First-principles data

formula & symmetry & system & method & remark & surface energy [J/m^2] \\
\hline
Fe(OH)F(10$\bar{1}$1) surface & R3m, No. 160 & - & r2SCAN+rVV10 & may be polar & 0.7 \\
LiSr$_2$Ge$_3$(113) surface & Fddd, No. 70 & - & r2SCAN+rVV10 & - & 0.8 \\
CsAgGe$_2$Cl$_6$(210) surface & Pa$\bar{3}$, No. 205 & - & r2SCAN meta-GGA & - & 0.1 \\
Cu3TeS2 & Imm2 & (011) surface & r2SCAN meta-GGA & - & 0.4 \\
Ti$_3$SnO$_7$(101) surface & P2$_1$/m, No. 11 & - & r2SCAN meta-GGA & - & 0.6 \\
ScGe$_3$(100) surface & Pm$\bar{3}$m, No. 221 & - & r2SCAN meta-GGA & - & 0.4 \\
PbGeO$_4$(110) surface & I4$_1$/a, No. 88 & - & r2SCAN meta-GGA & - & 0.9 \\
AgAuIn$_2$S$_4$(102) surface & I$\bar{4}$2m, No. 121 & - & r2SCAN+rVV10 & - & 0.4 \\
V7SbO20 & P1 & (021) surface & r2SCAN+rVV10 & - & 0.5 \\
AlGe2Si2As & P3m1 & (10-10) surface & r2SCAN meta-GGA & may be polar & 1.2 \\
YPaO$_4$(213) surface & I4$_1$/amd, No. 141 & - & r2SCAN meta-GGA & - & 1.2 \\
Zr$_2$Se$_2$S(013) surface & Fddd, No. 70 & - & r2SCAN meta-GGA & - & 0.6 \\